First-principles data

Q: What does r2SCAN give for Cs1 Er1 O2 [I-42d, No. 122]?
A: The density ρ is 5.98 g/cc and the ΔE vs. competing phases is 56 meV/atom.

Task: estimate the r2SCAN result for the (001) face of Fe7 Te6 [Cmm2, No. 35].
Answer: surface energy per unit area 0.1 J m-2

Task: estimate the HSE06 result for Sn18Ge5 [I-43m].
Answer: calculated minimum vertical gap between the valence and conduction bands 0.46 eV

Task: estimate the HSE06 result for Ba2 F1 Hf1 O4 Rb1 [I4/mcm, No. 140].
Answer: calculated minimum vertical gap between the valence and conduction bands 5.68 eV